Computed values

| Crystal | Space group | Case | Functional | Remark | Result |
|---|---|---|---|---|---|
| Hg2Ta3C2 | R-3m | - | r2SCAN | - | crystallographic density D_x 15.21 g/cm^3; cohesive energy E_c 6.07 eV per atom; density of states at the Fermi energy 0.491 per eV per atom |
| Mo8Nb12Sc2Pd7Se8S32 | R3m | - | r2SCAN | - | ΔE_f -1.05 eV per atom |
| Al2Nb3C2 | I4/mmm | (110) surface plane | r2SCAN | - | E_vac − E_F 3.72 eV |
| K3GdSc2O6 | C2/m | - | r2SCAN | the magnetic order is undecided | largest site-resolved magnetic moment 6.85 Bohr magnetons; magnetization 0.46 T; energy of the lowest non-ferromagnetic order relative to the ferromagnetic state 0.0 meV per magnetic atom |
| InHgKCs2TeS3 | P21/c | V(S) | the study of a defect in HSE06 (with r2SCAN's lattice and size correction) | - | donor level below the CBM (HSE06) 1.68 eV; depth of the deepest anion vacancy level from the nearest band edge (HSE06) 0.79 eV |
| RhNiPrAs2 | P4/nmm | - | r2SCAN | - | ΔE_f -0.97 eV per atom |
| PtCaSiO5 | C2/c | - | r2SCAN | - | crystallographic density D_x 6.11 g/cm^3; energy relative to competing phases 47 meV per atom; cohesive energy E_c 5.56 eV per atom |
| InCu6Ge | P4/mmm | - | r2SCAN | - | volume per atom 13.1 A^3/atom |
| Al2BeMgBaN4 | I4/m | - | r2SCAN | - | rigidity modulus 95 GPa; tensile modulus 235 GPa |
| NbCa2O4F | Pnma | ion: O, by: vacancy, directions: 1 | a learned potential (on structures that it relaxed and DFT didn't) | here with no correction for the supercell's size | O vacancy migration barrier along the lowest-energy path (machine-learning potential) 0.54 eV |
| BaY2MgAl2Hf2O12 | I-42d | - | an estimate of Ce³⁺'s light (r2SCAN+U ΔSCF and a learned potential's force constants, scaled to measurement) | - | estimated Ce³⁺ 5d–4f photoluminescence (PL) energy 2.68 eV |
| YNd3Se6 | R3 | - | r2SCAN | - | crystallographic density D_x 5.31 g/cm^3; energy relative to competing phases 59 meV per atom |